formula	symmetry	functional	remark	result	experimental value
monoclinic Cl4NbO2W	C2/m	r2SCAN+rVV10, from the Fermi surface	-	average Drude plasma frequency 2.54 eV	-
tetragonal Hg2LiSn	P4/mmm	r²SCAN	-	ρ 9.94 g/cm3; cohesive energy 1.56 eV per atom; density of states at the Fermi energy 0.34 per eV per atom	-
orthorhombic Au2NbPd	Pmmn	r²SCAN	-	computed Eg 0.00 eV	-
orthorhombic AlCuMg	Imma	r2SCAN, for the best-conducting or the mean polarisation	above a zero of ε1 at 0.70 eV that is too damped to count	first plasmon energy Ep (best-conducting or mean polarisation) 14.58 eV	-
CuAuBr4	I-4	r2SCAN+rVV10	-	computed Eg 0.59 eV	-
trigonal CMg2Zr2	P-3m1	r²SCAN	-	ρ 4.05 g/cm3; formation energy ΔEcp relative to the most competing phases -1 meV per atom; cohesive energy 4.93 eV per atom; density of states at the Fermi energy 0.51 per eV per atom	-
stannite Cu2HgSe4Sn	I-42m	HSE06	-	computed Eg 0.35 eV	band gap 0.17 eV (stannite, 300 K, direct)
SrSi2	P6/mmm	GGA-PBE	-	magnetization M 0.00 μB per atom	-